formula  space group  case  theory  remark  isotropic hyperfine parameter a for ²⁷Al [MHz]  ²⁷Al dipolar hyperfine coupling b (A<sub>∥</sub> = a<sub>iso</sub> + 2b) [MHz]
wurtzite AlN  P63mc  O on N's site next to O on N's site, charge -1, spin 1/2, about C1 symmetry, nucleus: Al with 4 N at 1.87 to 1.90 Å, 3.2 Å from the atom with the most spin  HSE06  this charge is never the stable one; the isotropic part lacks core polarization  28.3  1.48
α-Al2O3  R-3c  Li on Al's site, charge -1, spin 1/2, about C1 symmetry, nucleus: Al with 6 O at 1.86 to 2.01 Å, 2.01 Å from the atom with the most spin  PBEsol on HSE06 geometries  the isotropic part lacks core polarization  -10.3  0.45